r2SCAN gives Hf2TiO6 [P-3m1] a theoretical minimum vertical band gap of 2.387 eV.